DFT results

* RbKAuAs in Pmmn: r²SCAN+rVV10 magnetic moment 0.00 μB per atom
* NaGdRu₄P₄ in P4/mmm: r2SCAN meta-GGA shear modulus μ 84 GPa, modulus of elasticity 202 GPa
* NiBi₂ in Cmcm: r²SCAN+rVV10 volume 24.7 Å^3/atom
* Zr₂TiB₆ in P6/mmm: r2SCAN meta-GGA shear modulus μ 243.9 GPa, modulus of elasticity 551 GPa
* YbBe₂N₂ in P3̄m1: r2SCAN meta-GGA largest atomic magnetic moment 0.11 μ_B, saturation magnetisation μ_0M_s 0.02 T, abs((N_↑ − N_↓)/(N_↑ + N_↓)) at E_F 78 %, energy gain of the FM state over the most stable alternative spin configuration 2 meV per magnetic atom
* Re2Os5B4 in R-3m: r2SCAN meta-GGA formation energy per atom -0.21 eV/atom
* Ag5Hg2O6 in C2/m: r2SCAN meta-GGA magnetic moment 0.10 μB per atom
* Tl₂AgSbS₄ in Cc: r²SCAN+rVV10 shear modulus μ 7.9 GPa, modulus of elasticity 21.1 GPa